Hf3Al5B in R32 by r²SCAN (remark: doubtful: the cell and its end members may not have kept one structure) => E_mix (ref. HfB2 and HfAl2, both P6/mmm) 254.7 meV per atom